We ran r²SCAN+U on rhombohedral Na2Ni(CO3)2 (R-3) and found that its conduction-band effective mass is 4.30 m₀.
When rhombohedral Sc3Co8Zn (R3m) is calculated with r2SCAN meta-GGA (remark: elastically unstable), the mass density is 6.97 g/cm^3.
When Eu2YbTaO6 (C2/m) is calculated with r2SCAN meta-GGA, the μ0M is 1.10 T and the P(EF) is 100 %.
When PbTi(PO4)2 (C2/c) is calculated with r2SCAN meta-GGA, the shear modulus G is 42.6 GPa, the Young's modulus is 104 GPa, the ν is 0.22, the mass density is 4.61 g/cm^3, the bulk modulus is 57.2 GPa and the universal elastic anisotropy index is 0.70.
We ran r2SCAN meta-GGA on tetragonal TbTmCu2O2Se2 (P4mm) and found that its conduction-band effective mass is 0.27 m₀.
When Ruddlesden–Popper Cs3Pb2Br7 is calculated with r²SCAN+rVV10, the Pb–Br nearest-neighbor distance is 2.94 angstrom and the Cs–Br nearest-neighbor distance is 3.52 angstrom.
We ran r2SCAN meta-GGA on monoclinic La3Mg7Pt4 (C2/m) and found that its volume per atom is 22.3 Å³/atom.
We ran r²SCAN+rVV10 on monoclinic C2HO2Br3 (C2/c) and found that its average C Bader charge is 0.88 e, its average H Bader charge is 0.66 e, its average O Bader charge is -1.23 e and its average Br Bader charge is 0.01 e.